{"formula": "F on O's site in amorphous In-Zn oxide (In:Zn = 1:1)", "case": "at an O site originally bonded to Zn at 1.93 Å, In at 2.11 Å, In at 2.13 Å, In at 2.62 Å, Fermi level at the conduction band minimum, against ½F2 and ½O2", "xc": "DD-PBE0", "remark": "a learned potential made the glass; not checked against measurements; one site in one model", "formation energy (charge +1) [eV]": -0.85, "formation energy (charge -1) [eV]": 1.47}
{"formula": "silicon (100) surface, 2×1 dimer reconstruction, with one hydrogen atom on each dimer atom", "case": "reaction Si-H* + Ge2H6 → Si-GeH2(GeH3)* + H2, 1.18 nm² surface unit cell", "xc": "ωB97M-V//r²SCAN+rVV10", "remark": "not checked against measurements", "reaction energy (from the separated reactants to the separated products, with the product in its lowest form found) [eV]": -0.44}
{"formula": "gas-phase dissociative ionization e⁻ + HfH(NMe2)2 → Hf(NMe2)2 + H⁺ + 2 e⁻", "xc": "PBE0-D3(BJ)//ωB97X-D3(BJ)", "remark": "not checked against measurements", "thermochemical threshold energy at 0 K [eV]": 16.68}
{"formula": "α-Al2O3", "sg": "No. 167", "case": "cobalt interstitial defect, total magnetization (μB): 2 for q = +1, 1 for q = 0", "xc": "DFT-HSE06", "remark": "one charge is never the lowest (negative U)", "transition level above valence band (+1/0) [eV]": 7.52, "transition level below conduction band (+1/0) [eV]": 0.59}
{"formula": "gas-phase dissociative electron attachment e⁻ + Ta(NtBu)(NEtMe)2 → Ta(NtBu)(NEtMe)⁻ + NEtMe", "xc": "r²SCAN-D4//ωB97X-D3(BJ)", "remark": "not checked against measurements", "thermochemical threshold energy at 0 K [eV]": 3.27}
{"formula": "orthorhombic Pca2_1 ZrO2 with Al and Y on 3.12% and 3.12% of the cation sites and compensating V_O on 1.56% of the O sites", "case": "zero pressure, single Zr30AlYO63 SQS realization, uniform (no nucleation or domain walls) switching via Pbcm with through-plane O displacement past the cations", "xc": "HSE06 on r²SCAN+rVV10 geometries", "remark": "not checked against measurements", "switching barrier [meV per formula unit]": 149.5}
{"formula": "interstitial H near the interface in model 2 of a-SiO2 on a-InGaZnO4", "case": "within amorphous InGaZnO4, 3.5 Å off interface 2, attached to 1 O in charge state q = +1, to 1 Ga and 1 In in charge state q = -1", "xc": "DFT-HSE06", "remark": "one site in one model; a metastable level; the glass itself may hold the carrier; not converged with the cell's size; a charge may be bound only by the small cell; this method missed its lab check", "transition level above valence band of amorphous InGaZnO4 (0/-1) [eV]": 0.71, "transition level below conduction band of amorphous InGaZnO4 (0/-1) [eV]": 1.91, "transition level above valence band of amorphous SiO2 (0/-1) [eV]": 1.46, "transition level below conduction band of amorphous SiO2 (0/-1) [eV]": 6.01}
{"formula": "fluorinated anatase TiO2(101), with 10.3 F per nm²", "case": "ligand transfer F* + SiCl4 → Cl* + SiFCl3, which hands Cl to a top Ti atom (originally bonded to 4 O and 2 F), surface unit cell of 1.16 nm²", "xc": "ωB97M-V//r²SCAN+rVV10", "remark": "not checked against measurements", "adsorption energy before reaction (negative if bound) [eV]": -0.37, "reaction energy (from the separated reactants to the separated products) [eV]": -0.28, "reaction energy (from the separated reactants to the adsorbed products, before desorption) [eV]": -0.65, "desorption energy of the gaseous product [eV]": 0.37}